Calculated properties

Formula & Symmetry & Case & Functional & Remark & Result \\
\hline
ordered InP$_{0.5}$Sb$_{0.5}$ & P3m1 & Ge on the P site (GeP), 1 in every 9 substituted & HSE12 & - & N(E) within ~0.4 eV of E$_F$ 0.119 states/eV per atom \\
As3 Ni4 P1 Yb2 & Amm2 & - & HISS & - & volume 15.3 Å³ per atom \\
ordered Mg$_{0.8}$Zn$_{0.2}$Se & I-4m2 & - & PBEsol & - & B$_0$ 51 GPa \\
lanthanum tungsten nitride La$_2$WN$_4$ & Fddd & (010) facet, thickness t = 8.0 Å & HSE06 & - & surface energy 1.39 J/m2 \\
yttrium scandium indium nitride YSc$_6$InN$_8$ & R3m & neutral vacant Sc site (VSc) (site 5 of 6), 48-atom supercell & HSE06 & doubtful: the moment doesn't fit the electron count, so bands are partly filled on this k-mesh & calculated largest gap near E$_F$ 0.737 eV; calculated energy of the lowest unoccupied state relative to the highest occupied state 0.000 eV; total magnetization of the cell 2.5 μ_B; highest spin moment of any atom 0.526 μ_B \\
Na2TlPO4 & I-42m & (100) surface, 11.2 Å film & HSE06 & - & EA 2.82 eV \\
Mn$_2$Fe$_3$ intermetallic & P4/mmm & Cr on the Mn site (CrMn) (site 1 of 2), 12.5% Cr substitution & PBEsol & doubtful: the cell isn't fully relaxed & N(E) within ~0.4 eV of E$_F$ 1.177 states/eV per atom; spin polarization near the Fermi level -14.76 %; total magnetization of the cell 5.976 μ_B; highest spin moment of any atom 1.989 μ_B \\
Ca3Mg7Zn2 & C2/m & neutral H interstitial, 36-atom cell & r2SCAN & doubtful: the cell, or its vacuum, may be too small for this result & N(E) within ~0.4 eV of E$_F$ 0.523 states/eV per atom \\
MnS2 & R-3m & sheet, 1 layer & rev-vdW-DF2 & - & E$_{vac}$ − E$_F$ 5.90 eV \\
Sr$_2$Pt$_3$Ga$_4$Sn intermetallic & P-4m2 & - & optB88-vdW & - & N(E) within ~0.4 eV of E$_F$ 0.465 states/eV per atom \\
magnesium aluminum boride Mg$_3$AlB$_8$ & P6/mmm & neutral Al-on-Mg antisite (AlMg) (site 1 of 2), pure-element reservoirs, 48-atom supercell & optB88-vdW & doubtful: it includes the strain energy of another functional's geometry & energy of formation -0.02 eV \\
IrO2 & P42/mnm & (101) surface, 7.7 Å film & r²SCAN+D3(BJ) & - & surface energy 2.25 J/m2 \\
Br6 Ge1 Rb1 Sc1 & P312 & Ti on the Sc site (TiSc), 1 in every 6 substituted & DD-RSH-CAM & doubtful & calculated largest gap near E$_F$ 4.604 eV \\
tantalum tin selenide Ta$_2$SnSe$_4$ & Imm2 & (100) facet, thickness t = 5.1 Å & PBEsol & - & N(E) within ~0.2 eV of E$_F$ 0.397 states/eV per atom \\
C2 Hf3 Sn2 Zr1(11-20) surface & P3m1 & thickness t = 5.0 Å & r2SCAN & - & calculated E$_g$ 0.00 eV \\
Y$_3$MnAu$_5$ intermetallic & R-3 & Cd on the Au site (CdAu) (8-fold site), 1 in every 20 substituted & PBEsol & - & N(E) within ~0.4 eV of E$_F$ 0.624 states/eV per atom; spin polarization near the Fermi level -9.88 %; total magnetization of the cell 15.63 μ_B; highest spin moment of any atom 3.918 μ_B \\
α-Mg$_2$C$_3$ & - & Ga on the Mg site (GaMg), 1 in every 12 substituted & PET-OMat-S (machine-learned potential) & - & substitution energy E$_{sub}$ 1.54 eV \\
Hf3 S2 Se3 Te1 & Cm & 2D slab, 1 monolayer & PET-OMAD-S (machine-learned potential) & doubtful: it includes the strain energy of another functional's geometry & ΔE$_f$ -1.32 eV/atom \\
MoCoGa intermetallic & F-43m & (110) facet, thickness t = 7.9 Å & mBEEF & - & E$_{vac}$ − E$_F$ 4.47 eV \\
NaGdCoWO6 & P21 & Li substituting for Co, 1 in 4 & HISS & - & total magnetization of the cell 38 μ_B; highest spin moment of any atom 6.936 μ_B \\
Rh5Ni & - & (110) film, about 8 Å thick ({100} on the underlying cubic axes), with Pt for the outermost Ni & PBEsol & - & calculated E$_g$ 0.00 eV \\
Sc4IrCo2 & R-3m & neutral Co-on-Ir antisite, 28-atom cell & HSE06 & - & N(E) within ~0.4 eV of E$_F$ 0.521 states/eV per atom \\
strontium bismuth oxide SrBi$_2$O$_4$ & C2/m & K on the Sr site (KSr), 1 in every 4 substituted & r²SCAN+D3(BJ)-ATM & - & substitution energy E$_{sub}$ 5.05 eV \\
vanadium chromium boride VCrB$_2$ & Amm2 & Mo on the vanadium site (Mo$_{\mathrm{V}}$), 1 in every 7 substituted & rev-vdW-DF2 & - & N(E) within ~0.4 eV of E$_F$ 0.557 states/eV per atom \\
niobium silicide Nb$_5$Si$_3$ & Fmmm & Cu on the Si site (CuSi) (site 1 of 3), 1 in every 12 substituted & r2SCAN & - & cell length a 9.323 Å; unit-cell edge length b 9.325 Å; c lattice constant 11.86 Å; average nearest-neighbor distance at the 10-coordinate dopant site 2.787 Å; ΔV/V (per-atom volumes) 0.048 % \\
Rh3Ni4 & - & (001) film, about 12 Å thick ({100} on the underlying cubic axes), with Ir for the outermost Rh & LDA & - & N(E) within ~0.2 eV of E$_F$ 1.901 states/eV per atom; spin polarization near the Fermi level -14.72 %; highest spin moment of any atom 0.472 μ_B \\
cesium chloride CsCl$_2$ & P-1 & neutral vacant Cs site (VCs), 30-atom supercell & PBEsol & - & total magnetization of the cell 1 μ_B; highest spin moment of any atom 0.265 μ_B \\
Au2 C1 N1 V4 & P-3m1 & B on the C site (B$_{\mathrm{C}}$), 1 in every 4 substituted & r2SCAN & - & cell length a 2.937 Å; c lattice constant 13.20 Å; average nearest-neighbor distance at the 6-coordinate dopant site 2.045 Å; ΔV/V (per-atom volumes) 0.430 % \\
La3CoAl3Sn2 & P31m & neutral Co-on-La antisite, 27-atom cell & PBEsol & - & N(E) within ~0.4 eV of E$_F$ 0.637 states/eV per atom; spin polarization near the Fermi level -11.08 %; total magnetization of the cell 1.942 μ_B; highest spin moment of any atom 1.478 μ_B \\
GeI2 & R-3m & sheet, 2 layers & HSE06 & - & EA 3.51 eV \\
Ca$_3$Pt$_4$Ga$_2$ intermetallic & C2/m & (110) facet, thickness t = 7.8 Å & HSE06 & doubtful & N(E) within ~0.2 eV of E$_F$ 0.352 states/eV per atom \\
Au2 S2 Sn1 Te1 & Cmc2$_1$ & - & r2SCAN & - & calculated E$_g$ 0.98 eV \\